crystal  symmetry  system  functional  remark  result
V5NiPd4  P4/mmm  -  r2SCAN + spin-orbit coupling  -  magnetic anisotropy constant -0.061 MJ/m³; magnetic anisotropy energy -0.010 meV per magnetic atom
orthorhombic La10NiSi5  Fmm2  -  DFT-r2SCAN  -  field gradient Vzz (Ni) 7.49 ×10²¹ V/m²; field gradient's asymmetry (Ni) 0.00; quadrupole coupling size (Ni) 29.3 MHz; highest NQR line (Ni) 14.7 MHz
TiNiIrZn  I-4m2  -  DFT-r2SCAN  -  field gradient Vzz (Ni) -0.13 ×10²¹ V/m²
half-Heusler TiIrSb  F-43m  -  HSE06 + spin-orbit coupling  -  undoped conductivity over relaxation time (900 K) 0.00094 ×10¹⁸ per Ω m s
monoclinic Ge2La2Y  C2/m  -  DFT-r2SCAN  -  field gradient Vzz (Y) -4.81 ×10²¹ V/m²; field gradient's asymmetry (Y) 0.25
monoclinic Li5O6Re  C2/m  vanadium-on-lithium substitution, Wyckoff position 4g (0, 0.32, 0), chemical potential limit giving the lowest defect formation energy  r2SCAN with HSE06 band edges  further charges may be stable  formation energy with Fermi level at valence band top (charge +2) -5.00 eV; formation energy with Fermi level at valence band top (charge +1) -2.06 eV; formation energy with Fermi level at valence band top (charge 0) 1.48 eV
orthorhombic Ca2IrN2Rh  Pmmm  -  DFT-r2SCAN  -  field gradient Vzz (Ir) -58.8 ×10²¹ V/m²; field gradient's asymmetry (Ir) 0.06; quadrupole coupling size (Ir) 1161 MHz; highest NQR line (Ir) 581 MHz
La2IrAu3Ge4  P4mm  193Ir Mössbauer spectrum  DFT-r2SCAN  -  quadrupole splitting (Ir) 0.19 mm/s; field gradient Vzz (Ir) 1.23 ×10²¹ V/m²; field gradient's asymmetry (Ir) 0.00